KCu7O4 (space group C2/m, no. 12); PBE+D4 (remark: doubtful: it includes the strain energy of another functional's geometry); formation energy -0.41 eV atom⁻¹
Ga2Al2N3P (space group P3m1, no. 156); DFT-PBE; formation energy -0.65 eV atom⁻¹
Ta2W3N5 (space group Cm, no. 8); DFT-r2SCAN; formation energy -0.63 eV atom⁻¹
GaSbTe3 (space group Cc); DFT-PBE; formation energy -0.15 eV atom⁻¹
ZrTiC2 (space group Pmmn); SCAN (remark: doubtful: it includes the strain energy of another functional's geometry); formation energy -0.79 eV atom⁻¹
Ti3Pd3GeSi2 (space group P-62m, no. 189); PET-OMat-S (machine-learned potential); formation energy -0.75 eV atom⁻¹
Al3P2As (space group P3m1); PET-MAD-S 1.6 (machine-learned potential); formation energy -0.69 eV atom⁻¹
Mg2GeO4 (space group P-3m1, no. 164); DFT-PBEsol (remark: doubtful: it includes the strain energy of another functional's geometry); formation energy -2.33 eV atom⁻¹
Cd3P2 (space group Ia-3, no. 206); DFT-PBE; formation energy -0.07 eV atom⁻¹ [experimental value: Cd3P2 (P42/nmc): formation enthalpy -100.9 kJ/mol, or -0.20909 eV/atom (298 K)]
SnZnSeTe (space group Pm, no. 6); DFT-PBE; formation energy -0.34 eV atom⁻¹
Y2O3 (space group R-3c, no. 167); RPBE (remark: doubtful: it includes the strain energy of another functional's geometry); formation energy -3.38 eV atom⁻¹ [experimental value: Y2O3 (Ia-3): formation enthalpy -1900 kJ/mol, or -3.9 eV/atom (298 K)]
Pb3Hf2O7 (space group I4/mmm, no. 139); SevenNet-l3i5 (machine-learned potential); formation energy -2.27 eV atom⁻¹
LaGe (space group Cmcm, no. 63); DFT-PBEsol; formation energy -0.50 eV atom⁻¹
SnZnO2 (space group R3m, no. 160); r2SCAN+D3(BJ) (remark: doubtful: it includes the strain energy of another functional's geometry); formation energy -1.27 eV atom⁻¹
In2PSb (space group R3m); DFT (LDA); formation energy -0.09 eV atom⁻¹
Cd2Hg5S7 (space group R3m); DFT-PBEsol; formation energy -0.30 eV atom⁻¹